Computed values

| formula | system | functional | minimum optical phonon frequency ω_min at the Γ point (imaginary modes negative) [cm^-1] |
|---|---|---|---|
| zircon LuVO4 | biaxially strained by +0.8% in the (001) plane | r2SCAN | 106.1 |